Relaxed structures from a DFT study of monolayer PtS2 on a polar monolayer of CuGaP2Se6; √3×√3 on 1×1 cells, rotated by 30°, the polar layer strained to fit

They can include metastable forms, forms that only their symmetry keeps from distorting, and reference structures, such as a clean host or a free molecule. Many lattices were held, and may come from another functional.

A free-standing sheet (1 Cu, 1 Ga, 2 P and 6 Se atoms), relaxed in r2SCAN+rVV10:
10
Lattice="5.2909 -3.0547 0 5.2909 3.0547 0 0 0 18" pbc="T T F"
Se 8.743 -1.033 7.42
Se 5.316 -0.946 7.42
Se 7.105 1.979 7.42
P 0 0 7.986
Cu 3.527 0 9.097
Ga 7.055 0 9.096
P 0 0 10.206
Se 7.105 -1.978 10.771
Se 5.316 0.946 10.771
Se 8.743 1.033 10.771

A free-standing sheet (1 Cu, 1 Ga, 2 P and 6 Se atoms), relaxed in rev-vdW-DF2:
10
Lattice="5.3198 -3.0714 0 5.3198 3.0714 0 0 0 18" pbc="T T F"
Se 8.779 -1.054 7.403
Se 5.337 -0.933 7.403
Se 7.163 1.987 7.403
P 0 0 7.975
Cu 3.547 0 9.098
Ga 7.093 0 9.095
P 0 0 10.215
Se 7.163 -1.986 10.788
Se 5.338 0.933 10.788
Se 8.778 1.053 10.788

A free-standing sheet (1 Cu, 1 Ga, 2 P, 3 Pt, 6 S and 6 Se atoms), loosely relaxed in rev-vdW-DF2:
19
Lattice="5.3198 -3.0714 0 5.3198 3.0714 0 0 0 24" pbc="T T F"
Se 5.233 -1.055 7.231
Se 1.789 -0.933 7.231
Se 3.617 1.988 7.231
P 7.093 0 7.804
Cu 0 0 8.928
Ga 3.547 0 8.922
P 7.093 0 10.047
Se 3.617 -1.984 10.62
Se 1.793 0.931 10.62
Se 5.23 1.053 10.62
S 3.548 -2.048 14.269
S 1.772 1.023 14.269
S 5.32 1.025 14.269
Pt 0 0 15.522
Pt 3.547 0 15.518
Pt 7.093 0 15.518
S 1.775 -1.025 16.769
S 5.32 -1.022 16.769
S 3.545 2.047 16.769

A free-standing sheet (1 Cu, 1 Ga, 2 P, 3 Pt, 6 S and 6 Se atoms), loosely relaxed in rev-vdW-DF2:
19
Lattice="5.3198 -3.0714 0 5.3198 3.0714 0 0 0 24" pbc="T T F"
Se 5.235 -1.054 7.52
Se 1.789 -0.935 7.52
Se 3.616 1.989 7.52
P 7.093 0 8.097
Cu 0 0 9.215
Ga 3.547 0 9.213
P 7.093 0 10.341
Se 3.622 -1.986 10.91
Se 1.789 0.927 10.91
Se 5.228 1.059 10.91
S 5.321 -1.024 13.977
S 8.866 -1.022 13.977
S 7.092 2.047 13.977
Pt 3.547 -2.048 15.227
Pt 1.773 1.024 15.227
Pt 5.32 1.024 15.227
S 0 0 16.477
S 3.547 0 16.48
S 7.093 0 16.479

A free-standing sheet (1 Cu, 1 Ga, 2 P, 3 Pt, 6 S and 6 Se atoms), loosely relaxed in rev-vdW-DF2:
19
Lattice="5.3198 -3.0714 0 5.3198 3.0714 0 0 0 24" pbc="T T F"
Se 5.236 -1.055 7.536
Se 1.788 -0.935 7.536
Se 3.616 1.99 7.536
P 7.093 0 8.116
Cu 0 0 9.234
Ga 3.547 0 9.226
P 7.093 0 10.361
Se 3.622 -1.983 10.926
Se 1.792 0.926 10.926
Se 5.226 1.057 10.926
S 0 0 13.959
S 3.547 0 13.962
S 7.093 0 13.961
Pt 1.774 -1.023 15.204
Pt 5.319 -1.024 15.204
Pt 3.547 2.047 15.204
S 3.546 -2.045 16.459
S 1.776 1.023 16.459
S 5.318 1.021 16.459

A free-standing sheet (1 Cu, 1 Ga, 2 P, 3 Pt, 6 S and 6 Se atoms), loosely relaxed in rev-vdW-DF2:
19
Lattice="5.3198 -3.0714 0 5.3198 3.0714 0 0 0 24" pbc="T T F"
Se 5.233 -1.055 7.505
Se 1.79 -0.933 7.505
Se 3.616 1.988 7.505
P 7.093 0 8.08
Cu 0 0 9.201
Ga 3.547 0 9.197
P 7.093 0 10.32
Se 3.618 -1.985 10.893
Se 1.791 0.931 10.893
Se 5.23 1.054 10.893
S 0 0 13.995
S 3.547 0 13.995
S 7.093 0 13.995
Pt 3.547 -2.048 15.245
Pt 1.773 1.023 15.245
Pt 5.319 1.024 15.245
S 1.775 -1.024 16.495
S 5.319 -1.022 16.495
S 3.545 2.046 16.495

A free-standing sheet (1 Cu, 1 Ga, 2 P, 3 Pt, 6 S and 6 Se atoms), loosely relaxed in rev-vdW-DF2:
19
Lattice="5.3198 -3.0714 0 5.3198 3.0714 0 0 0 24" pbc="T T F"
Se 5.233 -1.055 7.228
Se 1.79 -0.933 7.228
Se 3.617 1.988 7.228
P 7.093 0 7.802
Cu 0 0 8.925
Ga 3.547 0 8.92
P 7.093 0 10.045
Se 3.617 -1.984 10.617
Se 1.793 0.931 10.617
Se 5.229 1.053 10.617
S 7.092 -2.047 14.272
S 5.321 1.024 14.272
S 8.866 1.023 14.272
Pt 1.774 -1.024 15.522
Pt 5.319 -1.024 15.522
Pt 3.546 2.047 15.522
S 0 0 16.771
S 3.547 0 16.772
S 7.093 0 16.771

A free-standing sheet (1 Cu, 1 Ga, 2 P, 3 Pt, 6 S and 6 Se atoms), relaxed in r2SCAN+rVV10:
19
Lattice="5.2909 -3.0547 0 5.2909 3.0547 0 0 0 24" pbc="T T F"
Se 5.218 -1.033 7.531
Se 1.787 -0.948 7.531
Se 3.577 1.981 7.531
P 7.055 0 8.101
Cu 0 0 9.204
Ga 3.527 0 9.206
P 7.055 0 10.325
Se 3.585 -1.98 10.883
Se 1.784 0.94 10.883
Se 5.213 1.04 10.883
S 5.294 -1.022 13.975
S 8.82 -1.013 13.975
S 7.049 2.035 13.975
Pt 0 0 15.224
Pt 3.527 0 15.213
Pt 7.055 0 15.219
S 3.525 -2.032 16.469
S 1.769 1.018 16.469
S 5.288 1.014 16.469

A free-standing sheet (1 Cu, 1 Ga, 2 P, 3 Pt, 6 S and 6 Se atoms), loosely relaxed in rev-vdW-DF2:
19
Lattice="5.3198 -3.0714 0 5.3198 3.0714 0 0 0 24" pbc="T T F"
Se 7.006 -2.017 7.228
Se 8.883 0.933 7.228
Se 5.39 1.084 7.228
P 3.547 0 7.803
Ga 0 0 8.92
Cu 7.093 0 8.92
P 3.547 0 10.046
Se 5.391 -1.087 10.617
Se 8.885 -0.931 10.617
Se 7.003 2.018 10.617
S 1.774 -1.024 14.272
S 5.32 -1.023 14.272
S 3.546 2.047 14.272
Pt 3.547 -2.048 15.522
Pt 1.773 1.024 15.522
Pt 5.32 1.024 15.522
S 0 0 16.772
S 3.547 0 16.771
S 7.093 0 16.771

A free-standing sheet (1 Cu, 1 Ga, 2 P, 3 Pt, 6 S and 6 Se atoms), loosely relaxed in rev-vdW-DF2:
19
Lattice="5.3198 -3.0714 0 5.3198 3.0714 0 0 0 24" pbc="T T F"
Se 7.006 -2.018 7.504
Se 8.884 0.933 7.504
Se 5.389 1.084 7.504
P 3.547 0 8.08
Ga 0 0 9.197
Cu 7.093 0 9.196
P 3.547 0 10.321
Se 5.392 -1.085 10.892
Se 8.884 -0.931 10.892
Se 7.004 2.016 10.892
S 0 0 13.996
S 3.547 0 13.996
S 7.093 0 13.995
Pt 5.321 -1.024 15.245
Pt 8.866 -1.023 15.245
Pt 7.093 2.047 15.245
S 3.548 -2.047 16.495
S 1.773 1.022 16.495
S 5.319 1.025 16.495

A free-standing sheet (1 Cu, 1 Ga, 2 P, 3 Pt, 6 S and 6 Se atoms), loosely relaxed in rev-vdW-DF2:
19
Lattice="5.3198 -3.0714 0 5.3198 3.0714 0 0 0 24" pbc="T T F"
Se 7.006 -2.017 7.231
Se 8.883 0.933 7.231
Se 5.39 1.084 7.231
P 3.547 0 7.805
Ga 0 0 8.922
Cu 7.093 0 8.923
P 3.547 0 10.048
Se 5.391 -1.086 10.62
Se 8.885 -0.931 10.62
Se 7.003 2.018 10.62
S 5.321 -1.023 14.269
S 8.865 -1.023 14.269
S 7.093 2.046 14.269
Pt 0 0 15.518
Pt 3.547 0 15.518
Pt 7.093 0 15.522
S 3.548 -2.047 16.769
S 1.773 1.022 16.769
S 5.318 1.025 16.769

A free-standing sheet (1 Cu, 1 Ga, 2 P, 3 Pt, 6 S and 6 Se atoms), loosely relaxed in rev-vdW-DF2:
19
Lattice="5.3198 -3.0714 0 5.3198 3.0714 0 0 0 24" pbc="T T F"
Se 7.009 -2.017 7.536
Se 8.882 0.935 7.536
Se 5.389 1.082 7.536
P 3.547 0 8.116
Ga 0 0 9.227
Cu 7.093 0 9.229
P 3.547 0 10.361
Se 5.395 -1.088 10.926
Se 8.884 -0.926 10.926
Se 7 2.014 10.926
S 0 0 13.962
S 3.547 0 13.961
S 7.093 0 13.959
Pt 7.092 -2.047 15.204
Pt 5.32 1.025 15.204
Pt 8.867 1.023 15.204
S 1.771 -1.021 16.459
S 5.319 -1.027 16.459
S 3.55 2.048 16.459

A free-standing sheet (1 Cu, 1 Ga, 2 P, 3 Pt, 6 S and 6 Se atoms), loosely relaxed in rev-vdW-DF2:
19
Lattice="5.3198 -3.0714 0 5.3198 3.0714 0 0 0 24" pbc="T T F"
Se 7.008 -2.018 7.52
Se 8.883 0.935 7.52
Se 5.388 1.083 7.52
P 3.547 0 8.098
Ga 0 0 9.214
Cu 7.093 0 9.211
P 3.547 0 10.342
Se 5.396 -1.085 10.91
Se 8.881 -0.927 10.91
Se 7.002 2.012 10.91
S 3.545 -2.047 13.978
S 1.775 1.024 13.978
S 5.32 1.022 13.978
Pt 1.773 -1.024 15.228
Pt 5.32 -1.024 15.228
Pt 3.546 2.048 15.228
S 0 0 16.48
S 3.547 0 16.479
S 7.093 0 16.477

A free-standing sheet (1 Cu, 1 Ga, 2 P, 3 Pt, 6 S and 6 Se atoms), relaxed in r2SCAN+rVV10:
19
Lattice="5.2909 -3.0547 0 5.2909 3.0547 0 0 0 24" pbc="T T F"
Se 6.982 -2.022 7.531
Se 8.842 0.948 7.531
Se 5.34 1.074 7.531
P 3.527 0 8.101
Ga 0 0 9.207
Cu 7.055 0 9.202
P 3.527 0 10.325
Se 5.349 -1.075 10.883
Se 8.838 -0.94 10.883
Se 6.977 2.014 10.883
S 7.058 -2.033 13.975
S 5.293 1.013 13.975
S 8.813 1.019 13.975
Pt 0 0 15.213
Pt 3.527 0 15.219
Pt 7.055 0 15.224
S 1.761 -1.014 16.469
S 5.289 -1.023 16.469
S 3.532 2.037 16.469

A free-standing sheet (1 Cu, 1 Ga, 2 P, 3 Pt, 6 S and 6 Se atoms), relaxed in rev-vdW-DF2:
19
Lattice="5.3198 -3.0714 0 5.3198 3.0714 0 0 0 24" pbc="T T F"
Se 5.236 -1.055 7.578
Se 1.788 -0.936 7.578
Se 3.616 1.991 7.578
P 7.093 0 8.156
Cu 0 0 9.268
Ga 3.547 0 9.27
P 7.093 0 10.4
Se 3.627 -1.99 10.967
Se 1.783 0.926 10.967
Se 5.23 1.064 10.967
S 5.324 -1.029 13.917
S 8.868 -1.017 13.917
S 7.087 2.046 13.917
Pt 0 0 15.168
Pt 3.547 0 15.154
Pt 7.093 0 15.162
S 3.544 -2.042 16.415
S 1.78 1.023 16.415
S 5.316 1.019 16.415

A free-standing sheet (1 Cu, 1 Ga, 2 P, 3 Pt, 6 S and 6 Se atoms), relaxed in rev-vdW-DF2:
19
Lattice="5.3198 -3.0714 0 5.3198 3.0714 0 0 0 24" pbc="T T F"
Se 7.009 -2.017 7.578
Se 8.882 0.936 7.578
Se 5.388 1.081 7.578
P 3.547 0 8.156
Ga 0 0 9.272
Cu 7.093 0 9.264
P 3.547 0 10.4
Se 5.4 -1.081 10.967
Se 8.876 -0.926 10.967
Se 7.003 2.007 10.967
S 7.098 -2.043 13.917
S 5.322 1.017 13.917
S 8.86 1.025 13.917
Pt 0 0 15.154
Pt 3.547 0 15.162
Pt 7.093 0 15.168
S 1.769 -1.019 16.415
S 5.318 -1.03 16.415
S 3.553 2.049 16.415

A free-standing sheet (1 Cu, 1 Ga, 2 P and 6 Se atoms), relaxed in optB86b-vdW:
10
Lattice="5.3158 -3.0691 0 5.3158 3.0691 0 0 0 18" pbc="T T F"
Se 8.77 -1.053 7.401
Se 5.334 -0.931 7.401
Se 7.159 1.984 7.401
P 0 0 7.973
Cu 3.544 0 9.091
Ga 7.088 0 9.092
P 0 0 10.211
Se 7.159 -1.984 10.783
Se 5.334 0.93 10.783
Se 8.77 1.053 10.783

A free-standing sheet (1 Cu, 1 Ga, 2 P, 3 Pt, 6 S and 6 Se atoms), relaxed in optB86b-vdW:
19
Lattice="5.3158 -3.0691 0 5.3158 3.0691 0 0 0 24" pbc="T T F"
Se 5.23 -1.054 7.573
Se 1.788 -0.933 7.573
Se 3.614 1.988 7.573
P 7.088 0 8.151
Cu 0 0 9.26
Ga 3.544 0 9.265
P 7.088 0 10.394
Se 3.625 -1.987 10.96
Se 1.782 0.923 10.96
Se 5.224 1.064 10.96
S 5.32 -1.028 13.92
S 8.861 -1.017 13.92
S 7.082 2.044 13.92
Pt 0 0 15.171
Pt 3.544 0 15.158
Pt 7.088 0 15.167
S 3.542 -2.04 16.42
S 1.778 1.022 16.42
S 5.312 1.018 16.42

A free-standing sheet (1 Cu, 1 Ga, 2 P, 3 Pt, 6 S and 6 Se atoms), relaxed in optB86b-vdW:
19
Lattice="5.3158 -3.0691 0 5.3158 3.0691 0 0 0 24" pbc="T T F"
Se 7.002 -2.015 7.573
Se 8.875 0.933 7.573
Se 5.386 1.081 7.573
P 3.544 0 8.151
Ga 0 0 9.265
Cu 7.088 0 9.261
P 3.544 0 10.394
Se 5.397 -1.082 10.96
Se 8.87 -0.923 10.96
Se 6.996 2.005 10.96
S 7.092 -2.042 13.92
S 5.317 1.017 13.92
S 8.853 1.025 13.92
Pt 0 0 15.158
Pt 3.544 0 15.167
Pt 7.088 0 15.171
S 1.768 -1.018 16.42
S 5.314 -1.029 16.42
S 3.55 2.047 16.42
